DFT results

According to PBEsol, Nb$_2$B [P$\bar{3}$m1] has an average DOS within approximately ±0.2 eV of the Fermi level of 0.664 states/eV per atom, a mean carrier speed at the Fermi energy of 3.899 10⁵ m/s, a Drude plasma energy ħω_p averaged over directions of 4.708 eV, a Drude ħω_p (ab-plane component) of 5.151 eV, a c-axis Drude plasma frequency of 3.666 eV and a product of resistivity and electron mean free path, averaged over directions of 9.763 10⁻¹⁶ Ω m².

At the r2SCAN level, Fe4Mn [R-3m] (at 4.5 GPa) shows an average DOS within approximately ±0.2 eV of the Fermi level of 0.985 states/eV per atom, a spin polarisation of the electronic states near the Fermi level of -24.03 % and a maximum local spin moment of 2.639 μB.

According to PBEsol, TiTa$_2$NbC$_4$ [P2/m] ((001) in-plane biaxial strain of +1.5%) has an average DOS within approximately ±0.2 eV of the Fermi level of 0.346 states/eV per atom, a strain energy E$_s$ of 8.985 meV per atom and an average of the two in-plane principal stresses (tension taken as positive) of 8.868 GPa.

At the PBEsol level, Be3In [P-6m2] (on the lattice of Be3Al) shows an average DOS within approximately ±0.2 eV of the Fermi level of 0.264 states/eV per atom and a mean carrier speed at the Fermi energy of 9.333 10⁵ m/s.

At the vdW-DF-cx level, WNbS$_4$ [P$\bar{6}$m2] shows an average DOS within approximately ±0.2 eV of the Fermi level of 0.432 states/eV per atom.

According to r2SCAN, Ti$_2$SiGe [Pmmm] has an average DOS within approximately ±0.2 eV of the Fermi level of 0.539 states/eV per atom and a mean carrier speed at the Fermi energy of 3.963 10⁵ m/s.

At the AM05 level, RuSi$_2$ [Fm$\bar{3}$m] (in the unit cell of CoSi$_2$) shows an average DOS within approximately ±0.2 eV of the Fermi level of 0.604 states/eV per atom.

According to r2SCAN, a sheet of PbGa2Te4 has an average DOS within approximately ±0.2 eV of the Fermi level of 0.198 states/eV per atom.

According to PBE, A15 Mo$_3$Ga (P = 4.5 GPa) has an average DOS within approximately ±0.2 eV of the Fermi level of 0.459 states/eV per atom.

At the rev-vdW-DF2 level, Hf$_2$TiSe$_4$Te$_2$ [P3m1] (remark: doubtful) shows an average DOS within approximately ±0.2 eV of the Fermi level of 0.216 states/eV per atom.

According to rev-vdW-DF2, Hf2TaTiSi4 [Pm] has an average DOS within approximately ±0.2 eV of the Fermi level of 0.416 states/eV per atom.

At the AM05 level, InAlPBi [R3m] shows an average DOS within approximately ±0.2 eV of the Fermi level of 0.225 states/eV per atom and a mean carrier speed at the Fermi energy of 4.118 10⁵ m/s.

According to PBE, Hf$_2$Ni$_2$Sn [P4/mbm] (+0.75% uniaxial strain parallel to [100]) has an average DOS within approximately ±0.2 eV of the Fermi level of 0.433 states/eV per atom, a strain energy E$_s$ of 0.428 meV per atom and a uniaxial stress σ (positive in tension) of 1.078 GPa.

At the PBE level, bcc strontium ((001) in-plane biaxial strain of +1.6%) shows an average DOS within approximately ±0.2 eV of the Fermi level of 1.164 states/eV per atom.

According to MS2, SiSn [P$\bar{3}$m1] has an average DOS within approximately ±0.2 eV of the Fermi level of 0.242 states/eV per atom.

At the revPBE level, PdInSn$_2$ [P$\bar{3}$m1] ((10$\bar{1}$0) in-plane biaxial strain of -1.2%) shows an average DOS within approximately ±0.2 eV of the Fermi level of 0.392 states/eV per atom and a mean carrier speed at the Fermi energy of 7.522 10⁵ m/s.